We ran MACE-MPA-0 (machine-learned potential) on Fe6CoPtNi2 in P4mm and found that its elastic constant C44 is 118.1 GPa, its Poisson's ratio (Hill average) is 0.355, its longitudinal speed of sound in a polycrystal is 5.243 km/s, its transverse speed of sound in a polycrystal is 2.487 km/s and its elastic Debye temperature is 361.4 K. When TiSSe in P3m1 (on the lattice of HfSSe) is calculated with PBE+D3(BJ), the elastic constant C44 is 8.78 GPa. We ran PET-OMAD-S (machine-learned potential) on Ru₃O in P3̄1c, no. 163 and found that its elastic constant C44 is 83.88 GPa. We ran MACE-MPA-0 (machine-learned potential) on Y₂AlGaO₆ in R3, no. 146 and found that its elastic constant C44 is 61.62 GPa, its Poisson's ratio (Hill average) is 0.319, its longitudinal speed of sound in a polycrystal is 7.067 km/s, its transverse speed of sound in a polycrystal is 3.642 km/s and its elastic Debye temperature is 528.9 K. We ran PET-OMAD-S (machine-learned potential) on PbC₃ in P4̄m2, no. 115 (using the GeC₃ cell parameters) and found that its elastic constant C44 is 127.5 GPa, its Poisson's ratio (Hill average) is 0.410, its longitudinal speed of sound in a polycrystal is 7.052 km/s, its transverse speed of sound in a polycrystal is 2.756 km/s and its elastic Debye temperature is 455.4 K. We ran r2SCAN on fluorite-type platinum dialuminide and found that its elastic constant C44 is 50.33 GPa, its Poisson's ratio (Hill average) is 0.359, its longitudinal speed of sound in a polycrystal is 5.016 km/s, its transverse speed of sound in a polycrystal is 2.354 km/s and its elastic Debye temperature is 306.1 K. We ran PET-OMat-S (machine-learned potential) on PbCdSTe in R3m, no. 160 and found that its elastic constant C44 is 14.61 GPa. When MgNbC₂ in P4/mmm, no. 123 is calculated with MACE-MPA-0 (machine-learned potential), the elastic constant C44 is 74.70 GPa, the Poisson's ratio (Hill average) is 0.288, the longitudinal speed of sound in a polycrystal is 8.186 km/s, the transverse speed of sound in a polycrystal is 4.464 km/s and the elastic Debye temperature is 659.0 K. When SbNiO3 in R-3c is calculated with MACE-MPA-0 (machine-learned potential) (remark: doubtful: it relaxed to a cell whose proportions differ from the given one's by over 8%), the elastic constant C44 is 57.81 GPa, the Poisson's ratio (Hill average) is 0.331, the longitudinal speed of sound in a polycrystal is 5.890 km/s, the transverse speed of sound in a polycrystal is 2.962 km/s and the elastic Debye temperature is 431.2 K. When Ta6Cr7 in R-3m is calculated with MACE-MPA-0 (machine-learned potential), the elastic constant C44 is 57.42 GPa. When Sr₅Hg₄Al in P4/mmm, no. 123 is calculated with SevenNet-l3i5 (machine-learned potential), the elastic constant C44 is 16.54 GPa. When Ga₅AlAs₅Sb in P3m1, no. 156 is calculated with PBEsol, the elastic constant C44 is 31.06 GPa. We ran MACE-MPA-0 (machine-learned potential) on PtCuAl₄ in P4/mmm, no. 123 and found that its elastic constant C44 is 40.94 GPa, its Poisson's ratio (Hill average) is 0.330, its longitudinal speed of sound in a polycrystal is 5.193 km/s, its transverse speed of sound in a polycrystal is 2.618 km/s and its elastic Debye temperature is 339.1 K. When MgSiO3 in R32 is calculated with MACE-MPA-0 (machine-learned potential), the elastic constant C44 is 117.6 GPa, the Poisson's ratio (Hill average) is 0.260, the longitudinal speed of sound in a polycrystal is 9.836 km/s, the transverse speed of sound in a polycrystal is 5.599 km/s and the elastic Debye temperature is 893.2 K. Experimentally, MgSiO3 (orthorhombic) has a Poisson's ratio of 0.216 (single crystal, 298 K, Hill average from single-crystal elastic constants, Brillouin scattering). Experimentally, MgSiO3 (perovskite, Pnma) has a longitudinal speed of sound of 10.88 km/s (298 K) and a transverse speed of sound of 6.69 km/s (298 K, isotropic average). Experimentally, MgSiO3 (phase not stated) has a Debye temperature of 710 K. When Ga5P2As2Sb in I-4m2 is calculated with MACE-MPA-0 (machine-learned potential), the elastic constant C44 is 48.38 GPa, the Poisson's ratio (Hill average) is 0.271, the Vickers hardness (empirical estimate) is 5.400 GPa, the longitudinal speed of sound in a polycrystal is 4.865 km/s, the transverse speed of sound in a polycrystal is 2.727 km/s and the elastic Debye temperature is 315.2 K. When Be₂InN₂Cl in P6̄m2, no. 187 is calculated with SevenNet-l3i5+D3(BJ) (machine-learned potential), the elastic constant C44 is 34.27 GPa, the Poisson's ratio (Hill average) is 0.326, the longitudinal speed of sound in a polycrystal is 7.633 km/s, the transverse speed of sound in a polycrystal is 3.876 km/s and the elastic Debye temperature is 583.8 K.